Calculated properties

We ran r2SCAN on HSE06 geometries on a nearest-neighbor S_Si–B_Si pair in Si (charge 0, spin 1/2, about C3v symmetry, nucleus: Si with 1 B at 2.02 Å and 3 Si at 2.36 to 2.38 Å, 2.02 Å from the atom with the most spin, mean of 3 alike) (remark: probably depends on the cell's size; the isotropic part lacks core polarization) and found that its ²⁹Si isotropic hf coupling (Axx + Ayy + Azz)/3 is 17.0 MHz and its anisotropic HF interaction constant b for ²⁹Si (defined by A∥ = a + 2b) is 0.37 MHz.
We ran DD-PBE0 on HSE06 geometries on Au_Si in β-Si3N4 (charge 0, spin 1/2, about C1 symmetry, nucleus: Si with 4 N at 1.69 to 1.74 Å, 1.69 Å from the atom with the most spin, the lower in isotropic coupling's size of 2 such) (remark: the ground state is unsure; the isotropic part lacks core polarization) and found that its ²⁹Si isotropic hf coupling (Axx + Ayy + Azz)/3 is 11.6 MHz and its anisotropic HF interaction constant b for ²⁹Si (defined by A∥ = a + 2b) is -1.56 MHz.
We ran DD-PBE0 on HSE06 geometries on Mn_Si in 4H-SiC (4H polytype, charge -1, spin 2, on the quasi-cubic site of Si, about Cs symmetry, nucleus: Si with 4 C at 1.83 to 1.90 Å, 3.09 Å from the atom with the most spin, mean of 2 alike, the higher in isotropic coupling's size of 2 such) (remark: the isotropic part lacks core polarization) and found that its ²⁹Si isotropic hf coupling (Axx + Ayy + Azz)/3 is -8.74 MHz and its anisotropic HF interaction constant b for ²⁹Si (defined by A∥ = a + 2b) is -0.64 MHz.
When C on Si's site next to P on Si's site in α-quartz SiO2 (P3221) (charge 0, spin 1/2, about C1 symmetry, nucleus: Si with 4 O at 1.61 to 1.62 Å, 2.89 Å from the atom with the most spin) is calculated with r2SCAN on HSE06 geometries (remark: this charge is never the stable one; the isotropic part lacks core polarization), the ²⁹Si isotropic hf coupling (Axx + Ayy + Azz)/3 is -11.2 MHz and the anisotropic HF interaction constant b for ²⁹Si (defined by A∥ = a + 2b) is -1.96 MHz.